Calculated properties

amorphous In-Ga-Zn oxide (In:Ga:Zn = 2:3:1), O atom (bonded to 2 In, 1 Ga and 1 Zn; 2.82 Å from the defect) at an O vacancy holding one H (charge +1; as H on metal; the missing O was bonded to 2 In and 2 Ga; nearest metals In at 2.1 Å, Ga at 2.2 Å, Ga at 2.4 Å, In at 2.5 Å and Zn at 2.9 Å)
functional: LAK on r2SCAN geometries
remark: such values missed their lab check; a learned potential made the glass
C_Q (e²qQ/h) of ¹⁷O: 2.75 MHz

amorphous Ga2O3, Ga atom (bonded to 5 O; 2.51 Å from the defect) at interstitial H (charge +1; as a hydroxyl; nearest metals Ga at 2.3 Å, Ga at 2.4 Å, Ga at 2.4 Å, Ga at 2.5 Å and Ga at 2.9 Å)
functional: r²SCAN
remark: such values missed their lab check; a learned potential made the glass
⁷¹Ga quadrupole coupling constant (C_Q): -12.5 MHz
EFG asymmetry parameter η: 0.58

amorphous mixed oxide of indium, gallium and zinc in the atomic proportions 1:3:2, O atom (neighbours Ga at 1.88 Å (which has 4 O), Zn at 1.99 Å (4 O), Zn at 2.08 Å (5 O), Zn at 2.20 Å (4 O); 2.79 Å from the defect) at an O vacancy (charge 0; the missing O was bonded to 2 In and 2 Zn; nearest metals Zn at 1.4 Å, In at 1.8 Å, Zn at 2.3 Å, In at 3.1 Å and Zn at 3.2 Å)
functional: HSE06 on r2SCAN geometries
remark: such values missed their lab check; a learned potential made the glass
C_Q (e²qQ/h) of ¹⁷O: 3.78 MHz
EFG asymmetry parameter η: 0.68

sinoite (Si₂N₂O), Co_Si center, charge +1, spin 3, about C1 symmetry, nucleus: O with 1 Si at 1.63 Å and 1 Co at 1.74 Å, 1.74 Å from the atom with the most spin
functional: HSE
smallest-magnitude principal value of the ¹⁷O hyperfine tensor: -9.53 MHz
intermediate-magnitude principal value of the ¹⁷O hyperfine tensor: -14.3 MHz
¹⁷O principal hyperfine coupling constant (largest in magnitude): -23.5 MHz
core-polarisation term of the isotropic ¹⁷O HFCC: 8.85 MHz

Zn₄SeS₃ (P4̄3m, cubic), O_S center, ordered compound, μi set to the pure elements
functional: HSE
remark: not checked against measurements
energy of defect formation with the Fermi level at the gap centre: -0.46 eV
ground-state defect charge for EF − EV = Eg/2: 0.00 e
formation energy (charge 0, Fermi level at VBM): -0.46 eV

the aqueous cleavage of the Ge-O bond of GeH(GeH3)2-OH (a cluster model of germanium) by acid hydrolysis with H3O⁺, 3 further explicit waters, etchant at 1 mol/L, associative path
functional: ωB97M-V/SMD//B3LYP-D4
remark: this method missed its lab check; no saddle was found, so a constrained structure stands in for it
electronic energy of the first transition state (Ge-O bond formation) relative to the separated reactants: -35.7 kJ mol⁻¹
second-step (Ge–O bond scission) transition-state electronic energy relative to the reactants at infinite separation: -37.0 kJ mol⁻¹

α-cristobalite SiO2(101) with 4.9 single silanols per nm², band of the O-H stretch of OH bonded to Ru and Si (one mode per cell) at the reacting site after the step O-Ru(C5H5)* + HCOOH → O-Ru(O2CH)* + CpH (earlier: RuCp2 binds at O-H and loses Cp as CpH), 1.6 nm² cell
functional: r2SCAN+rVV10
remark: not checked against measurements; the product may have lower forms
IR intensity per cell from the dynamic dipole normal to the surface: 37 km/mol

C (Fd-3m), Si on C's site next to a vacancy of C, net spin 2 μB at charge 0 and 1 μB at charge -1
functional: r2SCAN + one-dimensional multiphonon theory with HSE06 coupling
remark: from an extrapolated curve; other routes probably dominate; such values missed their lab check badly, and real capture can be far faster
hole capture cross-section σp at 300 K via direct multiphonon emission, defect charge q = -1 before capture: 7.7e-21 cm²

single Mg adatom on bare CoSi2(111), ending in a Si-Co-Si trilayer, unreacted with the surface
functional: RPBE
remark: the same calculation in r2SCAN+rVV10 missed its lab check
E_bind vs. free atom (> 0 if bound): 2.32 eV

Hf(NH₂)F₂(a) → Hf(NH₂)F(a) + F(a) on HfN(100)-Hf/N
functional: harmonic transition-state theory on RPBE//rev-vdW-DF2
log10 of the rate constant of the forward reaction in s⁻¹ at 200 °C: 0.9
log10 of the rate constant of the forward reaction in s⁻¹ at 300 °C: 2.8
log10 of the rate constant of the forward reaction in s⁻¹ at 400 °C: 4.2
300 °C reverse rate constant per site at unit coverages, log10(k/s⁻¹): 4.8

RuAl (Pm3̄m, cubic), random substitution of ruthenium by nickel, Ru-site fraction 6%, overall site fraction 2.8/100
functional: GGA-PBEsol
shortest Ni–Ni distance: 2.99 Å
smallest separation between any nickel atom and its nearest ruthenium neighbour: 2.91 Å
smallest separation between any nickel atom and its nearest aluminum neighbour: 2.56 Å
shortest Ru–Ru distance: 2.96 Å
smallest separation between any ruthenium atom and its nearest aluminum neighbour: 2.53 Å
shortest Al–Al distance: 2.94 Å

monoclinic HfO₂, W_Hf-Hᵢ complex, charge 0, spin 1/2, about C1 symmetry, nucleus: O with 2 Hf at 2.04 to 2.14 Å, 1 W at 2.06 Å and 1 H at 2.07 Å, 2.06 Å from the atom with the most spin
functional: r2SCAN on HSE06 geometries
remark: in a test radical the isotropic part was over 25% off the all-electron value
¹⁷O hyperfine coupling (Axx + Ayy + Azz)/3: -2.18 MHz
anisotropic ¹⁷O hyperfine coupling constant b (A∥ = a + 2b): -5.35 MHz